First-principles data

- P63/mmc BN(0001) on Pm-3m RuAl(111): r²SCAN+rVV10 (remark: an idealized interface; this method failed its lab check) inverse areal capacitance of the interface with ions held fixed -5.6 m²/F, ΔEOT in the optical (ion-clamped) limit -1.9 angstrom